Na₃Pa₂ZrTe₆ (C2/m) / r2SCAN+rVV10 / ΔHf: -1.08 eV per atom